Simulation summary

α-Al2O3 in R-3c, Ta on Al's site, charge +1, spin 1/2, about C1 symmetry, nucleus: Al with 6 O at 1.85 to 1.98 Å, 3.59 Å from the atom with the most spin | DD-PBE0 on HSE06 geometries | ²⁷Al quadrupolar coupling constant: 1.79 MHz | integrated spin magnetization in the atom's Voronoi volume: 0.004 electrons
wurtzite AlN in P63mc, C on N's site next to S on N's site, charge +1, spin 1/2, about Cs symmetry, nucleus: Al with 3 N at 1.87 to 1.89 Å and 1 C at 2.03 Å, 2.03 Å from the atom with the most spin | DD-PBE0 on HSE06 geometries | ²⁷Al quadrupolar coupling constant: 9.29 MHz | integrated spin magnetization in the atom's Voronoi volume: 0.071 electrons